First-principles data

* orthorhombic Er-Fe-Ru compound ErFeRu (#74): DFT-r2SCAN density 10.68 g/cm³, energy above competing phases 11 meV/atom, states at Fermi level 0.80 per eV per atom
* tetragonal strontium bismuth oxide Sr7Bi3O2 (#139): r²SCAN+rVV10 density 5.94 g/cm³, energy above competing phases 54 meV/atom, cohesive energy 3.97 eV/atom, states at Fermi level 0.32 per eV per atom
* monoclinic La-Au-Al compound La3Au8Al3 (#12): DFT-r2SCAN density 11.61 g/cm³, energy above competing phases 21 meV/atom, cohesive energy 4.34 eV/atom, states at Fermi level 0.48 per eV per atom
* triclinic lithium nickel titanium oxide Li4Ni3Ti5O16 (#1): r²SCAN+U+rVV10 density 4.08 g/cm³, energy above competing phases 37 meV/atom
* rhombohedral silver vanadium rhenium fluoride Ag8V7ReF48 (#148): DFT-r2SCAN density 4.28 g/cm³, energy above competing phases 1 meV/atom, cohesive energy 4.14 eV/atom
* tetragonal Sr-Ir-Be compound SrIrBe (#129): r²SCAN+rVV10 density 6.49 g/cm³, energy above competing phases -14 meV/atom, cohesive energy 4.89 eV/atom, states at Fermi level 0.43 per eV per atom
* orthorhombic Gd-Ni-Ga compound Gd3Ni2Ga9 (#71): DFT-r2SCAN density 8.20 g/cm³, energy above competing phases 34 meV/atom, cohesive energy 3.95 eV/atom, states at Fermi level 0.31 per eV per atom
* CaTi2N3 (P-3m1): DFT-r2SCAN density 4.58 g/cm³, energy above competing phases 14 meV/atom, cohesive energy 6.03 eV/atom, states at Fermi level 0.28 per eV per atom
* orthorhombic scandium monogermanide (#63): DFT-r2SCAN density 5.12 g/cm³, energy above competing phases -40 meV/atom, cohesive energy 4.84 eV/atom, states at Fermi level 0.47 per eV per atom
* Hg4Se3S (P-4m2): DFT-r2SCAN density 7.77 g/cm³, energy above competing phases 15 meV/atom, cohesive energy 1.79 eV/atom, states at Fermi level 0.01 per eV per atom
* V2Mn3Ga (P-3m1): DFT-r2SCAN density 6.82 g/cm³, energy above competing phases -12 meV/atom, cohesive energy 3.93 eV/atom, states at Fermi level 0.52 per eV per atom
* trigonal sodium titanium chloride NaTi2Cl6 (#162): DFT-r2SCAN density 2.59 g/cm³, energy above competing phases -30 meV/atom, cohesive energy 3.96 eV/atom
* hexagonal thulium nickel aluminum silicide Tm3NiAl3Si2 (#189): r²SCAN+rVV10 density 7.26 g/cm³, energy above competing phases -42 meV/atom, states at Fermi level 0.36 per eV per atom
* orthorhombic strontium calcium gold nitride SrCaAuN (#63): DFT-r2SCAN density 6.50 g/cm³, energy above competing phases -21 meV/atom, cohesive energy 3.89 eV/atom, states at Fermi level 0.09 per eV per atom
* tetragonal potassium strontium tantalum oxide KSrTa2O6 (#123): DFT-PBEsol density 7.58 g/cm³, energy above competing phases -2 meV/atom, states at Fermi level 0.17 per eV per atom
* monoclinic CsI3P (#14): r²SCAN+rVV10 density 4.29 g/cm³, energy above competing phases 77 meV/atom, cohesive energy 2.45 eV/atom